DFT results

crystal  space group  case  method  remark  result
orthorhombic ordered Cs0.6Li0.4Cl  #44  -  HSE  -  calculated band gap 6.42 eV
rhombohedral Ca2 P1 Rh3  #166  -  GGA-PBEsol  without LO-TO splitting  highest Γ-point phonon frequency 297 1/cm
tetragonal As1 Br2 Cd4 Sb1  #82  in the Cd4SbAsI2 lattice  PET-OMat-S (machine-learned potential)  -  lowest optical phonon frequency at Γ (imaginary shown as negative) -28.82 1/cm
tetragonal Al3 Ca1 Ir2  #123  -  r2SCAN+SOC  -  electronic DOS in a window of about ±0.2 eV centered on the Fermi energy 0.235 states/eV per atom
monoclinic B2 Ba2 Mg1 S6  #12  -  r²SCAN  -  E_f -1.49 eV/atom
trigonal Pt1 S3 Te1 Zr1  #156  in the ZrHfS3Te lattice  r2SCAN+rVV10  -  mean nearest-neighbour distance 2.549 angstrom; average distance from the Pt site to its 6 nearest neighbors 2.437 angstrom
monoclinic Cu2 Ge1 S3 Se1 Zn1  #8  -  r²SCAN  -  density 4.740 g/cm3; mean nearest-neighbour distance 2.292 angstrom; cell length a 7.595 angstrom; lattice parameter b 7.541 angstrom; length of lattice vector c 6.576 angstrom; ∠(a, c) of the conventional cell 125.0 degrees
monoclinic As1 Cs2 Li1 Na3 Sb1  #6  -  r2SCAN+D3(BJ)  -  harmonic average of the effective mass of holes over crystal directions 0.856 m_e
monoclinic Cr1 Fe1 Nb6 V4  #12  -  GGA-PBEsol  -  calculated band gap 0.00 eV
Ba2TlTaO6  Fm-3m  -  PET-OMat-S (machine-learned potential)  -  lowest optical phonon frequency at Γ (imaginary shown as negative) -90.40 1/cm
monoclinic Bi1 Ga1 O3  #8  at 9 GPa  HISS  -  calculated minimum direct band gap 4.383 eV
monoclinic Ge2 Pb1 Te3  #8  -  GGA-PBEsol  doubtful  harmonic average of the effective mass of holes over crystal directions 0.104 m_e
cubic Co1 Ge1 Mn2  #216  +4.5% shear, axes [110] and [001]  MACE-MPA-0 (machine-learned potential)  -  lowest optical phonon frequency at Γ (imaginary shown as negative) 188.9 1/cm
tetragonal Cu3 In3 Se8 Si1  #81  -  HSE  -  E_f -0.57 eV/atom
tetragonal Li2 Mg1 Sn1 Te4  #82  -  HSE  -  lowest optical phonon frequency at Γ (imaginary shown as negative) 46.39 1/cm
monoclinic Ge2 O7 Sc1 Y1  #5  -  DFT-LDA  -  calculated band gap 4.06 eV
rhombohedral Cu1 Ga1 La1 Ni1  #160  under uniaxial strain of -3% in the [1-100] direction  HSE03  -  calculated band gap 0.00 eV
trigonal H6 Mg2 Sr1  #162  -2.25% (11-20) biaxial strain  GGA-PBEsol  -  calculated minimum direct band gap 2.670 eV
cubic In1 Mo3  #223  -  GGA-PBEsol  -  volume 16.2 Å^3/atom
RbLi2BiBr3Cl3  P1  -1% biaxial strain in the (100) plane  r2SCAN+D3(BJ)  -  average high-frequency dielectric constant 2.953; orientationally averaged refractive index in the long-wavelength limit 1.718
cubic Ir1 Mg1 Sc1 Sn1  #216  -  GGA-PBEsol  -  E_f -0.58 eV/atom
monoclinic Ge1 Nb2 O8 Sr1  #12  -  PET-OMAD-S (machine-learned potential)  -  lowest optical phonon frequency at Γ (imaginary shown as negative) 64.15 1/cm
trigonal Cd1 Mg3 S6 Zn2  #156  -  PET-MAD-S 1.6+D3(BJ) (machine-learned potential)  -  bulk elastic modulus 65 GPa
Ba2CuO3  Immm  -1% uniaxial strain along [001]  PET-MAD-S 1.6 (machine-learned potential)  -  lowest optical phonon frequency at Γ (imaginary shown as negative) 91.47 1/cm